Within PET-OMat-S (machine-learned potential), Au₇RhTi₄ [C2/m] is found to have a Hill shear modulus of 36.27 GPa, a Hill-averaged Young's modulus of 100.5 GPa, a maximum zone-centre vibrational frequency of the computational cell of 232.6 cm^-1, a ΔE_mix vs. Cmmm TiRh₂ and Cmmm TiAu₂ of 16.77 meV/atom, a Poisson's ratio (Hill) of 0.385 and a vL (polycrystal) of 3.771 km s⁻¹.